| Formula | Theory | Remark | Thermochemical reaction threshold ΔE(0 K) [eV] |
|---|---|---|---|
| I⁺ fragment ion production via e⁻ + FeI(CO)3 → Fe(CO)3 + I⁺ + 2e⁻ in the gas phase | PBE0-D3(BJ)//ωB97X-D3(BJ) | not checked against measurements; includes a large, rough spin-orbit shift; a ground state's spin is unsure | 12.86 |
| gas-phase dissociative electron attachment e⁻ + MoCpMe → MoMe + Cp⁻ | B2GP-PLYP-D3(BJ)//ωB97X-D3(BJ) | not checked against measurements | 1.70 |
| gas-phase dissociative electron attachment e⁻ + SiCpF2 → SiCpF + F⁻ | B2GP-PLYP-D3(BJ)//ωB97X-D3(BJ) | not checked against measurements | 0.98 |
| Br⁻ + WClBr2⁺ ion-pair channel of gas-phase WClBr3 under electron impact | r2SCAN-D4//ωB97X-D3(BJ) | not checked against measurements; a ground state's spin is unsure | 8.02 |